Simulation summary

## ordered MgTiIrIn0.5Al0.5 in P-4m2, #115, -0.5% biaxial strain parallel to (001)
DFT (PBEsol) results
optical absorption threshold at 10 per micron: 1.356 eV
optical reflectivity at a wavelength of 589 nm: 61.59 %
refractive index at a wavelength of 589 nm: 4.782
k (589 nm): 4.046
refractive index at a wavelength of 193 nm: 1.803
k (193 nm): 2.378

## CaO3Sb in R-3, #148, shear strain of +4.5% between the [11-20] and [0001] directions
DFT (PBEsol) results
optical absorption threshold at 10 per micron: 2.023 eV
optical reflectivity at a wavelength of 589 nm: 30.69 %
refractive index at a wavelength of 589 nm: 3.305
k (589 nm): 0.736
refractive index at a wavelength of 193 nm: 2.046
k (193 nm): 1.109

## CdMgSe3Zn in P6_3mc, #186
DFT (PBEsol) results
optical absorption threshold at 10 per micron: 2.683 eV
optical reflectivity at a wavelength of 589 nm: 23.07 %
refractive index at a wavelength of 589 nm: 2.825
k (589 nm): 0.242
refractive index at a wavelength of 193 nm: 2.063
k (193 nm): 2.148

## Na2ScBiSe2S2 in P2/m
r2SCAN meta-GGA results
optical absorption threshold at 10 per micron: 2.648 eV
optical reflectivity at a wavelength of 589 nm: 27.42 %
refractive index at a wavelength of 589 nm: 3.198
k (589 nm): 0.001
refractive index at a wavelength of 193 nm: 0.839
k (193 nm): 1.651